Computed values

Task: estimate the DFT-r2SCAN result for CrSrLi$_3$N$_3$ in R-3.
Answer: Sr quadrupolar coupling magnitude 43.1 MHz, position of the highest-frequency peak in the strontium NQR spectrum 7.18 MHz, main component V$_{zz}$ of the EFG tensor at Cr 2.50 ×10²¹ V/m², EFG asymmetry parameter η at the Cr site 0.00, Cr quadrupolar coupling magnitude 9.07 MHz and position of the highest-frequency peak in the chromium NQR spectrum 4.54 MHz